Calculated properties

formula & symmetry & case & theory & remark & result \\
\hline
bare NiSi(010), in the setting Pnma, whose b is the shortest axis & - & surface Ni atom (bonded to 4 Si, and to O of the adsorbate; 0.1 Å above the adsorbate-free surface's top heavy atom) beside intact adsorbed acetic acid, coverage 0.89 per nm² & PBEsol ΔSCF on r2SCAN+rVV10 geometries & its lab check passed, but had no case like this; the thin slab distorts; the surface is metastable, as it has a lower form; its calibration, in a metal, may not carry over; at best metastable, as a reacted form is lower & core-level Ni 2p3/2 binding energy (from the Fermi level, calibrated to one measured line) 852.73 eV \\
AlCl4* ⟶ AlCl3* + Cl* at the Al-terminated (110) facet of γ-phase TiAl & - & - & optB88-vdW//rev-vdW-DF2 & the same calculation in rev-vdW-DF2 missed its lab check & activation barrier from the adsorbed reactant 0.02 eV \\
Si & - & substitutional Mo, using elemental reference phases for the atomic chemical potentials & HSE06 & a hybrid suits this metal reservoir poorly; not checked against measurements & formation energy with Fermi level in mid gap 3.00 eV; most stable charge with Fermi level in mid gap 0.00 e; formation energy with Fermi level at valence band top (charge 0) 3.00 eV; formation energy with Fermi level at valence band top (charge -1) 4.09 eV \\
the gas-phase reaction InH2(nPr) → InH3 + propene & - & - & r2SCAN-D4//PBE0-D3(BJ) & not checked against measurements & activation enthalpy at 298 K (one step) 116.9 kJ/mol \\
gaseous SiH2(OH)2 & - & name: dihydroxysilane & binary-encounter-Bethe (BEB) theory on Hartree-Fock orbitals with an ωB97M-V threshold & not checked against measurements & total electron-impact ionization cross section at 12 eV 0.0402 Å²; total electron-impact ionization cross section at 15 eV 0.453 Å²; total electron-impact ionization cross section at 20 eV 1.75 Å²; total electron-impact ionization cross section at 30 eV 4.03 Å²; total electron-impact ionization cross section at 50 eV 6.07 Å²; total electron-impact ionization cross section at 70 eV 6.68 Å² \\
a-InGaZnO$_4$ at a low density of 5.24 g/cm³ & - & O atom (bonded to 3 In and 1 Zn; 2.71 Å from the defect) at an O vacancy holding one H (charge -1; as H on metal; the missing O was bonded to 2 In and 2 Zn; nearest metals In at 1.5 Å, In at 2.1 Å, Zn at 2.5 Å, Zn at 2.6 Å and Ga at 3.9 Å) & LAK on r2SCAN geometries & such values missed their lab check; a learned potential made the glass; metals trap two of the electrons, and in HSE06 such forms are almost never as stable as charge +1 & quadrupole coupling C_Q of ¹⁷O -2.35 MHz \\
ordered Hf$_{0.5}$Zr$_{0.5}$O$_2$ & Pc & interstitial H atom paired with interstitial O, polar orthorhombic phase, Hf and Zr in alternate (001) planes, charge +1, at a 3-fold site of O, C1 symmetry, local vibrational mode: the highest of 4, mainly a stretch of O-H & PBEsol at r2SCAN's lattice & - & harmonic wavenumber 3432 cm-1 \\
θ-Al2O3 & C2/m & interstitial W, in the lowest form on its migration path & GGA-PBEsol & a rival form or path lies close; not checked against measurements & relaxation volume (charge +2, Fermi level at the valence band top) 21.3 Å³; relaxation volume (charge +2, Fermi level at the conduction band bottom) 35.6 Å³ \\